Ca2Cu3O5 (Cmmm), Ag substituting for Ca, 1 in 8 by PET-OMat-S (machine-learned potential) → substitutional energy 6.07 eV
BaVO3Cl (Pnma), point defect S(Cl), 1 in 8 by DFT (r2SCAN) → substitutional energy 3.32 eV
SiO2 (Pmma), N substituting for O (site 2 of 4), 1 in 24 by r²SCAN+D4 → substitutional energy 5.32 eV
stibnite Sb2S3 (Pnma), point defect Pd(Sb) (5-fold site), 1 in 16 by MACE-MPA-0 (machine-learned potential) (remark: doubtful: it includes the strain energy of another functional's geometry) → substitutional energy 0.72 eV
D024 TiPd3, point defect Sr(Ti) (site 2 of 2), 1 in 12 by DFT (r2SCAN) → substitutional energy 0.90 eV
pyrite-type GeN2, point defect Cd(Ge), 1 in 8 by MACE-MPA-0+D3(BJ) (machine-learned potential) → substitutional energy 0.88 eV
TaPd (P4/nmm), point defect Mo(Ta), 1 in 16 by PET-MAD-S 1.6 (machine-learned potential) → substitutional energy 0.81 eV
Sr5Tl3 (Fmmm), point defect Sn(Tl) (10-fold site), 1 in 12 by MACE-MPA-0 (machine-learned potential) → substitutional energy -0.73 eV